When Co substituting for Ge (site 1 of 2) in GeS2 [Fdd2] (1 in 12) is calculated with DFT-PBEsol, the computed widest gap near the Fermi level is 0.814 eV and the computed gap between filled and empty levels is 0.381 eV. As measured, undoped GeS2 (phase not stated) has a band gap of 3.4 eV.